Simulation summary

BaGa₂Si₂ [Cmcm, no. 63]
functional: GGA-PBEsol
θD^el: 309.6 K

Li₂SiTeSe₂ [Cmc2₁, no. 36]
functional: PET-OMat-S+D3(BJ) (machine-learned potential)
θD^el: 216.8 K

germanium carbide [P4₂/mnm, no. 136]
functional: N12
θD^el: 679.3 K

PbCdSn₂SeS₃ [Cm, no. 8]
functional: GGA-PBEsol
θD^el: 229.3 K

Mo₂Cr₃C₂ [C2/m, no. 12]
functional: GGA-PBEsol
θD^el: 659.5 K

MgLi₂SiSe₄ [I4̄2m, no. 121]
functional: optB88-vdW
θD^el: 252.0 K

ZrInSn [Cmcm]
functional: GGA-PBEsol
θD^el: 308.3 K

Fe₅Co₃NiPd [Cm, no. 8]
functional: EAM (force field)
θD^el: 389.2 K

WCrFeAl [F4̄3m, no. 216]
functional: GGA-PBEsol
θD^el: 485.6 K

dinickel boride [Pnma, no. 62]
functional: GGA-PBEsol
θD^el: 545.4 K

HfTiZnGa [I4̄m2, no. 119]
functional: GGA-PBEsol
θD^el: 321.3 K

Mo2PtC [P-3m1]
functional: GGA-PBEsol
θD^el: 450.9 K